First-principles data

We ran DFT-PBE on the (11-20) surface of Al3PAs2 in P3m1 (5.9 Å film) (remark: doubtful: it includes the strain energy of another functional's geometry) and found that its surface energy is 0.83 J/m².

When the (100) surface of Li3PS2Se2 in P-421m (12.3 Å film) is calculated with DFT-PBE, the surface energy is 0.21 J/m².

We ran DFT (LDA) on the (100) surface of KAlF4 in I-4m2 (14.6 Å film) (remark: doubtful: it includes the strain energy of another functional's geometry) and found that its surface energy is 0.24 J/m².

When the (110) surface of L10 NiZn in P4/mmm (9.6 Å film) is calculated with PET-MAD-S 1.6 (machine-learned potential), the surface energy is 1.83 J/m².

When a NbW3(010) slab in Cmmm (film 6.7 angstroms in thickness) is calculated with DFT-PBE (remark: doubtful: it includes the strain energy of another functional's geometry), the surface energy is 3.09 J/m².

We ran PET-OMat-S (machine-learned potential) on the (100) surface of HfNb3Ti2C6 in C2/m (19.9 Å film) and found that its surface energy is 1.48 J/m².

When a T2-MgAl2C2(10-11) slab (film 7.9 angstroms in thickness) is calculated with DFT-PBE, the surface energy is 1.45 J/m².

We ran PET-OMAD-S (machine-learned potential) on a rock-salt aluminium arsenide(001) slab (film 10.5 angstroms in thickness) and found that its surface energy is 0.44 J/m².

We ran DFT (r2SCAN) on the (010) surface of In3Ga2P3As2 in Imm2 (6.1 Å film) (remark: doubtful: it includes the strain energy of another functional's geometry) and found that its surface energy is 0.75 J/m².

When an antifluorite dimagnesium plumbide(111) slab (film 4.0 angstroms in thickness) is calculated with DFT-PBE, the surface energy is 0.46 J/m².

When the (100) facet of silicon dioxide (SiO2) in Pna2_1 (film 5.1 angstroms in thickness) is calculated with Vashishta (force field), the surface energy is 0.46 J/m². In experiments on SiO2 (amorphous), the mean surface energy is 0.259 J/m² (296 K, heat of solution).

When the (111) surface of Ag in Fm-3m (4.7 Å film) is calculated with rev-vdW-DF2 (remark: doubtful: it includes the strain energy of another functional's geometry), the surface energy is 0.98 J/m². In experiments on Ag (Fm-3m), the mean surface energy is 1.1 J/m² (solid-vapour, at the melting point).

When an ordered NbAs0.5P0.5(010) slab in Imm2 (film 6.8 angstroms in thickness) is calculated with DFT-PBE (remark: doubtful: it includes the strain energy of another functional's geometry), the surface energy is 2.35 J/m².

When an InGaAlAs3(010) slab in Imm2 (film 8.2 angstroms in thickness) is calculated with DFT (r2SCAN) (remark: doubtful: it includes the strain energy of another functional's geometry), the surface energy is 0.69 J/m².

When the (11-20) surface of HfNbCN in R3m (7.9 Å film) is calculated with MACE-MPA-0 (machine-learned potential), the surface energy is 2.54 J/m².

When the (001) facet of lithium metaaluminate (LiAlO2) in P4_12_12 (film 7.8 angstroms in thickness) is calculated with DFT-PBEsol, the surface energy is 1.71 J/m².

We ran PBE+D4 on a γ-phosphorus(V) nitride(100) slab (film 5.2 angstroms in thickness) and found that its surface energy is 2.30 J/m².

When a 2H-zinc(II) sulfide(10-10) slab (film 16.4 angstroms in thickness) is calculated with PET-OMAD-S+D3(BJ) (machine-learned potential), the surface energy is 0.75 J/m².

When an ordered In0.2Ga0.2Al0.6As(11-20) slab in R3m (film 6.2 angstroms in thickness) is calculated with PW91 (remark: doubtful: it includes the strain energy of another functional's geometry), the surface energy is 0.67 J/m².

We ran SevenNet-l3i5 (machine-learned potential) on an eta-Hf3N2(11-20) slab in R-3m (film 11.2 angstroms in thickness) and found that its surface energy is 1.61 J/m².

When an InAlO3(010) slab in Cc (film 12.1 angstroms in thickness) is calculated with MACE-MPA-0 (machine-learned potential), the surface energy is 1.20 J/m².

When the (001) facet of manganese disulphide (MnS2) in Pa-3 (film 5.4 angstroms in thickness) is calculated with DFT (r2SCAN) (remark: doubtful: it includes the strain energy of another functional's geometry), the surface energy is 0.35 J/m².

When the (010) facet of hessite (silver(I) telluride) (film 6.6 angstroms in thickness) is calculated with DFT (LDA) (remark: doubtful: it includes the strain energy of another functional's geometry), the surface energy is 0.42 J/m².

We ran DFT (LDA) on an Ag2CuSn(100) slab in Pmn2_1 (film 6.9 angstroms in thickness) (remark: doubtful: it includes the strain energy of another functional's geometry) and found that its surface energy is 0.99 J/m².